Computed values

C4H9Br2NO2Pb2 in P-1, No. 2 by r2SCAN+rVV10 -> minimum N–H interatomic distance 1.02 Å, minimum H–C interatomic distance 1.09 Å, minimum C–O interatomic distance 1.41 Å, minimum Pb–O interatomic distance 2.27 Å, minimum H–Br interatomic distance 2.64 Å
Mg6Pd2Cu in P-3m1, No. 164 by DFT-r2SCAN -> minimum Mg–Cu interatomic distance 2.56 Å, minimum Mg–Pd interatomic distance 2.69 Å
Fr3LaBr6 in P42/m, No. 84 by r2SCAN+rVV10 -> minimum La–Br interatomic distance 2.92 Å, minimum Fr–Br interatomic distance 3.63 Å
Ag3Ge4Te8 in C2/m, No. 12 by r2SCAN+rVV10 -> minimum Ge–Te interatomic distance 2.84 Å, minimum Ag–Te interatomic distance 2.88 Å
NbSe2 in R-3m, No. 166 by r2SCAN+rVV10 -> minimum Nb–Se interatomic distance 2.60 Å
Ti4Mn3Cu in Pmmm, No. 47 by DFT-r2SCAN -> minimum Ti–Mn interatomic distance 2.61 Å, minimum Ti–Cu interatomic distance 2.64 Å
BiVO3 in P21/c, No. 14 by r2SCAN+U -> minimum V–O interatomic distance 1.99 Å, minimum Bi–O interatomic distance 2.27 Å
CoC2N4H2 in Pnnm, No. 58 by DFT-r2SCAN -> minimum N–H interatomic distance 1.02 Å, minimum C–N interatomic distance 1.17 Å, minimum Co–N interatomic distance 2.05 Å
Sc2AlB2 in Cmmm, No. 65 by DFT-r2SCAN -> shortest B–B distance 1.79 Å, minimum Sc–B interatomic distance 2.48 Å, minimum Al–B interatomic distance 2.52 Å
Ti2Ni2IrCuAl2 in P-4m2 by DFT-r2SCAN -> minimum Cu–Al interatomic distance 2.56 Å, minimum Ni–Al interatomic distance 2.56 Å, minimum Ti–Ni interatomic distance 2.57 Å, minimum Ti–Ir interatomic distance 2.59 Å
Pd6Cu5Si in Cmmm by DFT-r2SCAN -> minimum Pd–Si interatomic distance 2.48 Å, minimum Pd–Cu interatomic distance 2.52 Å
Ti4NiRu in P4/mmm, No. 123 by DFT-r2SCAN -> minimum Ti–Ni interatomic distance 2.62 Å, minimum Ti–Ru interatomic distance 2.64 Å
B6N6H10 in C2/c, No. 15 by r2SCAN+rVV10 -> minimum N–H interatomic distance 1.01 Å, minimum B–H interatomic distance 1.20 Å, minimum B–N interatomic distance 1.42 Å
Ba2ZnScSe5 in Cmc21, No. 36 by r2SCAN+rVV10 -> minimum Zn–Se interatomic distance 2.39 Å, minimum Sc–Se interatomic distance 2.62 Å, minimum Ba–Se interatomic distance 3.19 Å
Tl2Pu2Cl7 in Cmmm, No. 65 by r2SCAN+U -> minimum Pu–Cl interatomic distance 2.86 Å, minimum Tl–Cl interatomic distance 3.11 Å
NaPuBr6 in R-3 by r2SCAN+U -> minimum Pu–Br interatomic distance 2.70 Å, minimum Na–Br interatomic distance 3.00 Å
K3LiPa3S8 in R-3m, No. 166 by r2SCAN+rVV10 -> minimum Pa–S interatomic distance 2.72 Å, minimum Li–S interatomic distance 2.80 Å, minimum K–S interatomic distance 3.14 Å
Ca2AgF6 in P-1, No. 2 by DFT-r2SCAN -> minimum Ag–F interatomic distance 2.13 Å, minimum Ca–F interatomic distance 2.24 Å
PaTe2Br2 in C2/m, No. 12 by r2SCAN+rVV10 -> shortest Te–Te distance 2.87 Å, minimum Pa–Br interatomic distance 2.88 Å
Pd3Cu2Ga4 in C2/m, No. 12 by DFT-r2SCAN -> shortest Cu–Cu distance 2.50 Å, minimum Cu–Ga interatomic distance 2.56 Å, minimum Pd–Ga interatomic distance 2.58 Å
C2H6P2S6 in P21/c by r2SCAN+rVV10 -> minimum C–H interatomic distance 1.09 Å, minimum C–S interatomic distance 1.81 Å, minimum P–S interatomic distance 1.94 Å
FeSeO4 in Cmcm, No. 63 by r2SCAN+U -> minimum Se–O interatomic distance 1.63 Å, minimum Fe–O interatomic distance 2.04 Å
Na4AgAuAs2 in C2/m, No. 12 by DFT-r2SCAN -> minimum Au–As interatomic distance 2.51 Å, minimum Ag–As interatomic distance 2.54 Å, minimum Na–As interatomic distance 3.00 Å
La6NiTe2 in P-62m, No. 189 by r2SCAN+rVV10 -> minimum La–Ni interatomic distance 2.91 Å, minimum La–Te interatomic distance 3.33 Å
Rb2MnU2Se6 in C2/m, No. 12 by r2SCAN+rVV10 -> minimum Mn–Se interatomic distance 2.77 Å, minimum U–Se interatomic distance 2.83 Å, minimum Rb–Se interatomic distance 3.42 Å
TiPdZnAl in F-43m by DFT-r2SCAN -> minimum Pd–Al interatomic distance 2.68 Å, minimum Ti–Pd interatomic distance 2.68 Å, minimum Ti–Zn interatomic distance 2.68 Å
Sc2CoCu2 in I4/mmm by DFT-r2SCAN -> shortest Cu–Cu distance 2.55 Å, minimum Sc–Co interatomic distance 2.72 Å
DyAuSn in P63mc, No. 186 by DFT-r2SCAN -> minimum Au–Sn interatomic distance 2.80 Å, minimum Dy–Au interatomic distance 2.97 Å
ordered BaTe0.8S0.2 in Immm, No. 71 by r2SCAN+rVV10 -> minimum Ba–S interatomic distance 3.27 Å, minimum Ba–Te interatomic distance 3.44 Å
Ba2AgAu3In4 in P-4m2, No. 115 by DFT-r2SCAN -> minimum Au–In interatomic distance 2.76 Å, minimum Ag–In interatomic distance 2.79 Å, minimum Ba–Ag interatomic distance 3.67 Å
Fe4Ni5 in Immm, No. 71 by DFT-r2SCAN -> shortest Fe–Fe distance 2.44 Å, minimum Fe–Ni interatomic distance 2.44 Å, shortest Ni–Ni distance 2.46 Å
Cu2SbSe3 in C2/m by r2SCAN+rVV10 -> minimum Cu–Se interatomic distance 2.38 Å, minimum Sb–Se interatomic distance 2.69 Å